Calculated properties

Compound; System; Functional; Remark; log10 S at 400 °C (S being the uptake rate on bare Si divided by that on Si2N2O); log10 S at 500 °C (S being the uptake rate on bare Si divided by that on Si2N2O)
bare Si(100), with buckled dimers (p(2×2)) versus amorphous Si2N2O with 1.7 NH2, 3.4 OH and 3.4 NH per nm²; initial uptake of methylsilane with no inhibitor, precursor at 10 Pa; transition-state theory on rev-vdW-DF2//r²SCAN+rVV10 (no better than guessing on published processes); "this method missed its lab check on sticking probabilities; first steps on ideal surfaces, not a film's selectivity; one patch of a glass that a learned potential made; the slab has a lower form; this approach missed its lab check on selectivity; uptake on bare Si may be too low"; 8.5; 7.1